Computed values

compound; symmetry; method; theoretical electronic band gap [eV]
MnZn2Ga2P4; P2221; r2SCAN+rVV10; 0.98
CuFeO(OH)2F; P1; r2SCAN+U+rVV10; 1.76